formula	symmetry	case	theory	remark	result	experiment
tetragonal francium thallium chloride (FrTl2Cl3)	I4/mmm	neutral chlorine vacancy defect (Vac_Cl) (next to 1 Fr and 5 Tl), 30-atom host supercell	DFT (r2SCAN)	-	calculated largest gap near E_F 2.592 eV; calculated occupied-unoccupied gap 0.581 eV	-
rhombohedral potassium niobate	-	sulfur-for-oxygen substitution (S_O), 1 out of 21	PBE0	-	calculated largest gap near E_F 3.622 eV; calculated occupied-unoccupied gap 3.622 eV	-
orthorhombic cesium octahydrotriborate (CsB3H8)	Cmcm	-	HSEsol	-	calculated largest gap near E_F 7.020 eV; calculated occupied-unoccupied gap 7.020 eV	-
orthorhombic Cu2ZnSiS2Te2	Fmm2	-	hybrid DFT (HSE06)	-	calculated largest gap near E_F 1.004 eV; calculated occupied-unoccupied gap 1.004 eV	-
monoclinic PtS2O8	C2/m	neutral copper in an interstitial position (Cu_i), 33-atom host supercell	HSE06+D3(BJ)	-	calculated largest gap near E_F 2.570 eV; calculated occupied-unoccupied gap 2.570 eV; total spin magnetic moment of the cell 1 Bohr magnetons; maximum local spin moment 0.685 Bohr magnetons	-
monoclinic strontium gadolinium ruthenium oxide (Sr2GdRuO6)	P2_1/c	neutral strontium-on-ruthenium antisite (Sr_Ru), 40-atom host supercell	hybrid DFT (HSE06)	not the ground state	calculated largest gap near E_F 0.483 eV; calculated occupied-unoccupied gap 0.483 eV; total spin magnetic moment of the cell 34 Bohr magnetons; maximum local spin moment 6.874 Bohr magnetons	-
NbS2H	-	tellurium-for-sulfur substitution (Te_S) in a sheet, 1 out of 18	HSEsol	-	calculated largest gap near E_F 2.985 eV; calculated occupied-unoccupied gap 2.985 eV	-
tetragonal rubidium sodium scandium bromide (Rb2NaScBr6)	I4/m	neutral hydrogen in an interstitial position (H_i), 30-atom host supercell	DD-RSH-CAM	-	calculated largest gap near E_F 5.564 eV; calculated occupied-unoccupied gap 5.564 eV; total spin magnetic moment of the cell 1 Bohr magnetons; maximum local spin moment 0.772 Bohr magnetons	-
RaSr2S3	P-3m1	neutral Sr-on-Ra antisite, 24-atom cell	DFT (PBEsol)	-	calculated largest gap near E_F 2.195 eV; calculated occupied-unoccupied gap 2.195 eV	-
monoclinic In3GaSe2S2	Cm	neutral indium vacancy defect (Vac_In) (next to 1 Ga, 1 S and 2 Se), 24-atom host supercell	HSE06+D3(BJ)	-	calculated largest gap near E_F 1.503 eV; calculated occupied-unoccupied gap 0.057 eV; total spin magnetic moment of the cell 1 Bohr magnetons; maximum local spin moment 0.270 Bohr magnetons	-
monoclinic Ba2SiSe4	P2_1/m	tin-for-silicon substitution (Sn_Si), 1 out of 4	hybrid DFT (HSE06)	-	calculated largest gap near E_F 2.856 eV; calculated occupied-unoccupied gap 2.856 eV	-
InGa6AlN8	P-4m2	neutral In-on-Ga antisite (site 1 of 2), 32-atom cell	hybrid DFT (HSE06)	-	calculated largest gap near E_F 2.651 eV; calculated occupied-unoccupied gap 2.651 eV	-
tetragonal rubidium zirconium bromide (Rb2ZrBr6)	I4/m	barium-for-rubidium substitution (Ba_Rb), 1 out of 8	hybrid DFT (HSE06)	-	calculated largest gap near E_F 3.455 eV; calculated occupied-unoccupied gap 0.210 eV; total spin magnetic moment of the cell 1 Bohr magnetons; maximum local spin moment 0.158 Bohr magnetons	-
zinc molybdenum fluoride (ZnMoF6)	-	nanosheet	HISS	doubtful	calculated largest gap near E_F 3.503 eV	-
monoclinic lanthanum tantalum niobium oxide (La2TaNbO8)	C2	neutral argon in an interstitial position (Ar_i), 24-atom host supercell	GW (G0W0@PBEsol)	-	calculated largest gap near E_F 5.050 eV; calculated occupied-unoccupied gap 5.050 eV	-
tetragonal Hf2N2O	I4/mmm	-	DFT (r2SCAN)	-	calculated largest gap near E_F 2.379 eV; calculated occupied-unoccupied gap 2.379 eV	-
monoclinic barium lanthanum niobium oxide (Ba2LaNbO6)	C2/m	gallium-for-niobium substitution (Ga_Nb), 1 out of 4	hybrid DFT (HSE06)	-	calculated largest gap near E_F 3.173 eV; calculated occupied-unoccupied gap 0.547 eV; total spin magnetic moment of the cell 2 Bohr magnetons; maximum local spin moment 0.372 Bohr magnetons	-
monoclinic Cu2CoSiO5	C2/m	iron-for-cobalt substitution (Fe_Co), 1 out of 4	hybrid DFT (HSE06)	doubtful: the run may have ended in a false, metastable or unconverged electronic or spin state	calculated largest gap near E_F 1.554 eV; calculated occupied-unoccupied gap 1.331 eV; total spin magnetic moment of the cell 13 Bohr magnetons	-
triclinic cesium tin mercury telluride (Cs2SnHg2Te4)	P-1	neutral mercury-on-tin antisite (Hg_Sn), 36-atom host supercell	hybrid DFT (HSE06)	-	calculated largest gap near E_F 1.007 eV; calculated occupied-unoccupied gap 1.007 eV	-
2H delafossite silver aluminate	-	lead-for-aluminum substitution (Pb_Al), 1 out of 8	hybrid DFT (HSE06)	-	calculated largest gap near E_F 1.575 eV; calculated occupied-unoccupied gap 0.000 eV	undoped AgAlO2 (orthorhombic β, Pna21): band gap = 2.95 eV
trigonal SrSbAsO6	P312	neutral fluorine in an interstitial position (F_i), 27-atom host supercell	hybrid DFT (HSE06)	-	calculated largest gap near E_F 2.650 eV; calculated occupied-unoccupied gap 2.650 eV; total spin magnetic moment of the cell 1 Bohr magnetons; maximum local spin moment 0.517 Bohr magnetons	-
double perovskite Sr2CoTeO6	-	chromium-for-cobalt substitution (Cr_Co), 1 out of 4	DFT (r2SCAN)	doubtful: the run may have ended in a false, metastable or unconverged electronic or spin state	calculated largest gap near E_F 0.593 eV	-
monoclinic cadmium zinc sulfide (Cd5ZnS6)	Pm	neutral sulfur vacancy defect (Vac_S) (site 4 of 6), 24-atom host supercell	hybrid DFT (HSE06)	-	calculated largest gap near E_F 1.919 eV; calculated occupied-unoccupied gap 1.919 eV	-
Ba3CaFe2O9	P-3m1	Ga substituting for Fe, 1 in 6	hybrid DFT (HSE06)	-	calculated largest gap near E_F 0.953 eV; calculated occupied-unoccupied gap 0.593 eV; total spin magnetic moment of the cell 1 Bohr magnetons; maximum local spin moment 2.816 Bohr magnetons	-
tetragonal platinum(II) sulfide (PtS)	P4_2/m	calcium-for-platinum substitution (Ca_Pt) (site 3 of 3), 3.12% Ca-doped	TASK	-	calculated largest gap near E_F 0.643 eV; calculated occupied-unoccupied gap 0.643 eV	undoped PtS (P42/mmc): optical gap = 0.8 eV (298 K)
monoclinic potassium gallium selenide (KGaSe2)	C2/c	sulfur-for-selenium substitution (S_Se), 1 out of 16	r2SCAN+D3(BJ)-ATM	-	calculated largest gap near E_F 2.935 eV; calculated occupied-unoccupied gap 2.935 eV	-
rhombohedral potassium scandium chloride (K3ScCl6)	R-3	-	GW (G0W0@r2SCAN)	-	calculated largest gap near E_F 8.019 eV; calculated occupied-unoccupied gap 8.019 eV	-
triclinic bismuth nitride (BiN9)	P-1	-	DFT (r2SCAN)	-	calculated largest gap near E_F 2.524 eV; calculated occupied-unoccupied gap 2.524 eV	-
monoclinic Cd4Hg2Se3Te3	Pm	neutral cadmium vacancy defect (Vac_Cd) (next to 1 Se and 3 Te), 24-atom host supercell	hybrid DFT (HSE06)	-	calculated largest gap near E_F 0.723 eV; calculated occupied-unoccupied gap 0.000 eV	-
tetragonal Cu2ZnGeTe4	I-42m	silver-for-copper substitution (Ag_Cu), 1 out of 8	r2SCANh	doubtful	calculated largest gap near E_F 0.364 eV	-
Bi3SbSeTe5	Cm	neutral Bi vacancy (site 2 of 3), 30-atom cell	r2SCAN50	doubtful: the run may have ended in a false, metastable or unconverged electronic or spin state	calculated largest gap near E_F 0.372 eV; calculated occupied-unoccupied gap 0.000 eV; total spin magnetic moment of the cell 0.500 Bohr magnetons; maximum local spin moment 0.590 Bohr magnetons	-
Na2AcBiSe4	P2/m	neutral Na-on-Bi antisite, 32-atom cell	hybrid DFT (HSE06)	-	calculated largest gap near E_F 2.231 eV; calculated occupied-unoccupied gap 0.000 eV; maximum local spin moment 0.001 Bohr magnetons	-